Computed values

crystal	theory	remark	common logarithm of the rate constant of the forward reaction in s⁻¹ per site, at 200 °C and unit coverages	common logarithm of the rate constant of the forward reaction in s⁻¹ per site, at 300 °C and unit coverages	common logarithm of the rate constant of the forward reaction in s⁻¹ per site, at 400 °C and unit coverages	log10 of the reverse rate coefficient in s⁻¹ per surface site at 300 °C, for unit coverages of the reacting species
the reaction C2H5* + O* → C2H4* + OH* on Mo(110)	harmonic transition-state theory on r2SCAN+rVV10//rev-vdW-DF2	the same calculation in rev-vdW-DF2 missed its lab check on barriers	0.4	2.6	4.2	7.4